{"compound": "AuInBr₄", "space_group": "C2/m", "method": "PBE+D3(BJ)", "a-axis length [angstrom]": 12.56, "lattice constant b [angstrom]": 3.974, "c-axis lattice parameter [angstrom]": 7.166, "ρ [g/cc]": 5.941, "mean nearest-neighbor separation [angstrom]": 2.723, "angle β between the conventional lattice vectors a and c [degrees]": 99.41}
{"compound": "Co₄NiSi₁₀", "space_group": "C2/m", "system": "uniaxial strain ε = -3.6% along [010]", "method": "DFT (PBE)", "atomic volume [Å³/atom]": 13}